Calculated properties

Q: What does r2SCAN meta-GGA give for ZrGe2N4 in P-3m1?
A: The theoretical density is 5.66 g/cm^3, the formation energy ΔEcp relative to the most competing phases is 101 meV per atom and the energy of cohesion is 5.27 eV atom⁻¹.

Task: estimate the r2SCAN meta-GGA result for the zirconium telluride Zr2Te in P-62m.
Answer: theoretical density 7.59 g/cm^3, formation energy ΔEcp relative to the most competing phases 110 meV per atom, energy of cohesion 5.18 eV atom⁻¹ and D(EF) 0.89 per eV per atom

Q: What does r2SCAN meta-GGA give for intermetallic YHf8Ga3 in P4/mmm?
A: The theoretical density is 11.71 g/cm^3, the formation energy ΔEcp relative to the most competing phases is 153 meV per atom, the energy of cohesion is 5.50 eV atom⁻¹ and the D(EF) is 0.94 per eV per atom.

Task: estimate the r²SCAN+rVV10 result for Tl5Cd6Sn2Te5F11 in P-4m2 (no spin).
Answer: theoretical density 6.72 g/cm^3 and energy of cohesion 3.25 eV atom⁻¹

Q: What does r2SCAN meta-GGA give for the lutetium boride LuB3 in Pmc21?
A: The theoretical density is 8.29 g/cm^3, the formation energy ΔEcp relative to the most competing phases is 66 meV per atom, the energy of cohesion is 6.32 eV atom⁻¹ and the D(EF) is 0.15 per eV per atom.

Task: estimate the r2SCAN meta-GGA result for the scandium hafnium nitride Sc5HfN5 in C2/m.
Answer: theoretical density 5.71 g/cm^3, formation energy ΔEcp relative to the most competing phases 28 meV per atom, energy of cohesion 6.56 eV atom⁻¹ and D(EF) 0.28 per eV per atom

Q: What does r2SCAN meta-GGA give for Hf5Al4 in P63/mcm?
A: The theoretical density is 9.66 g/cm^3, the formation energy ΔEcp relative to the most competing phases is 83 meV per atom, the energy of cohesion is 5.50 eV atom⁻¹ and the D(EF) is 0.70 per eV per atom.

Task: estimate the r2SCAN meta-GGA result for Th4Cr2Ni2Si6CSe2 in I4/mmm.
Answer: theoretical density 8.02 g/cm^3, formation energy ΔEcp relative to the most competing phases 35 meV per atom, energy of cohesion 5.65 eV atom⁻¹ and D(EF) 0.20 per eV per atom

Task: estimate the r2SCAN meta-GGA result for intermetallic YSc2Hf6Al3 in P4/mmm.
Answer: theoretical density 8.77 g/cm^3, formation energy ΔEcp relative to the most competing phases 105 meV per atom, energy of cohesion 5.26 eV atom⁻¹ and D(EF) 0.57 per eV per atom

Task: estimate the r2SCAN meta-GGA result for YRe4P2 in P42/mnm.
Answer: theoretical density 13.74 g/cm^3, energy of cohesion 6.50 eV atom⁻¹ and D(EF) 0.40 per eV per atom

Q: What does r2SCAN meta-GGA give for the hafnium niobium sulfide HfNbS in Pnma?
A: The theoretical density is 10.11 g/cm^3, the formation energy ΔEcp relative to the most competing phases is 220 meV per atom, the energy of cohesion is 6.16 eV atom⁻¹ and the D(EF) is 0.49 per eV per atom.

Task: estimate the r2SCAN meta-GGA result for the hafnium tin oxide Hf2SnO6 in P42/mnm.
Answer: theoretical density 8.48 g/cm^3, formation energy ΔEcp relative to the most competing phases 48 meV per atom and energy of cohesion 6.78 eV atom⁻¹

Q: What does r2SCAN meta-GGA give for the tungsten oxide W2O5 in P-1?
A: The theoretical density is 9.14 g/cm^3, the energy of cohesion is 6.52 eV atom⁻¹ and the D(EF) is 0.177 per eV per atom.

Q: What does r2SCAN meta-GGA give for ScZrTiOs2Ir in P4mm?
A: The theoretical density is 12.86 g/cm^3, the formation energy ΔEcp relative to the most competing phases is 82 meV per atom, the energy of cohesion is 7.03 eV atom⁻¹ and the D(EF) is 0.27 per eV per atom.

Task: estimate the r2SCAN meta-GGA result for CuBeAlSi2S7 in P31.
Answer: theoretical density 2.46 g/cm^3 and energy of cohesion 4.27 eV atom⁻¹

Task: estimate the r2SCAN meta-GGA result for intermetallic Nb6AuIn in P4/mmm.
Answer: theoretical density 9.94 g/cm^3, formation energy ΔEcp relative to the most competing phases 54 meV per atom, energy of cohesion 5.61 eV atom⁻¹ and D(EF) 0.81 per eV per atom